DFT results

Calculations on ordered Cs₁.₅Rb₀.₅CoBr₄ (space group P3̄m1) with r2SCAN+U+rVV10 yield a net magnetic moment μ of 0.00 μ_B/atom.
With r2SCAN+rVV10, we obtain for Na3Ba2NpS6 (space group C2/m) a m_e* of 6.40 m0.
With DFT-r2SCAN, we obtain for CaLa₂CoSn (space group P4/mmm) a hyperbolic window width of 0.00 eV and an average imaginary part of the interband relative permittivity (800–2500 nm) of 34.
Calculations on Rb₂KTaSe₄ (space group I4̄2m) with r2SCAN+rVV10 shifted to the HSE06 gap yield a direct absorption edge (α = 1 μm⁻¹) of 2.89 eV, a computed excess of the optical onset over the energy gap of 0.02 eV, a direct absorption edge (α = 10 μm⁻¹) of 3.24 eV, an optical absorption coefficient for vertical transitions at a wavelength of 589 nm of 0.00 per μm and a theoretical maximum power conversion efficiency of a 0.5 μm thick solar cell from direct absorption of 5.8 %.